Calculated properties

Formula & Symmetry & Case & Method & Result \\
\hline
Os6Al2C & #123 & with the lattice vectors of Fe6Al2C & DFT (r2SCAN) & D(E) averaged from about 0.2 eV below to about 0.2 eV above EF 0.625 states/eV per atom \\
RuCoNiSi6 & #156 & (0001) plane strained biaxially by +0.75% & DFT (LDA) & D(E) averaged from about 0.2 eV below to about 0.2 eV above EF 0.384 states/eV per atom \\
CuZnO2 & #187 & - & DFT (PBE) & D(E) averaged from about 0.2 eV below to about 0.2 eV above EF 0.530 states/eV per atom; Fermi-surface average of vF 2.829 10⁵ m/s; spin polarization around the Fermi energy 7.37 %; largest atomic spin magnetic moment 0.088 μ_B \\
TiNbCo6 & #123 & - & WC & D(E) averaged from about 0.2 eV below to about 0.2 eV above EF 1.122 states/eV per atom \\
Ru3NiSi4 & #6 & (100) plane strained biaxially by -3.6% & DFT (PBEsol) & D(E) averaged from about 0.2 eV below to about 0.2 eV above EF 0.366 states/eV per atom; strain-induced change in total energy 40.05 meV/atom; average in-plane stress (σxx + σyy)/2 (tensile > 0) -14.17 GPa \\
alpha-titanium & - & [0001], [1-100] shear strain component = +1.8% & revPBE & D(E) averaged from about 0.2 eV below to about 0.2 eV above EF 1.105 states/eV per atom; Fermi-surface average of vF 2.667 10⁵ m/s; strain-induced change in total energy 0.835 meV/atom; shear component of the stress tensor 0.812 GPa \\
ordered W0.5Mo0.5 & #10 & - & DFT (r2SCAN) & D(E) averaged from about 0.2 eV below to about 0.2 eV above EF 0.464 states/eV per atom \\
ZrVSe2Te2 & #6 & [010], [001] shear strain component = +2.25% & DFT (LDA) & D(E) averaged from about 0.2 eV below to about 0.2 eV above EF 0.575 states/eV per atom; spin polarization around the Fermi energy 57.40 %; largest atomic spin magnetic moment 1.537 μ_B \\
ZrTaB2 & #123 & with the lattice vectors of ZrTaC2 & DFT (PBEsol) & D(E) averaged from about 0.2 eV below to about 0.2 eV above EF 0.283 states/eV per atom; Fermi-surface average of vF 8.239 10⁵ m/s \\
SnGe2 & #12 & (001) plane strained biaxially by +3% & DFT (r2SCAN) & D(E) averaged from about 0.2 eV below to about 0.2 eV above EF 0.038 states/eV per atom \\
HfZrTi2Si4 & #6 & (001) plane strained biaxially by +3.6% & revTPSS & D(E) averaged from about 0.2 eV below to about 0.2 eV above EF 0.300 states/eV per atom \\
RuNiSi4 & R-3m & at 4 GPa & DFT (PBEsol) & D(E) averaged from about 0.2 eV below to about 0.2 eV above EF 0.339 states/eV per atom \\
IrCo3 & #221 & - & DFT (PBEsol) & D(E) averaged from about 0.2 eV below to about 0.2 eV above EF 1.537 states/eV per atom; Fermi-surface average of vF 2.939 10⁵ m/s \\
Cu4SSeTe2 & #156 & - & DFT (PBE) & D(E) averaged from about 0.2 eV below to about 0.2 eV above EF 0.756 states/eV per atom \\
PtSiCSn & #156 & pressurized to 6 GPa & DFT (LDA) & D(E) averaged from about 0.2 eV below to about 0.2 eV above EF 0.334 states/eV per atom \\
PdPt3 & #166 & - & SCAN & D(E) averaged from about 0.2 eV below to about 0.2 eV above EF 1.642 states/eV per atom; Fermi-surface average of vF 3.958 10⁵ m/s \\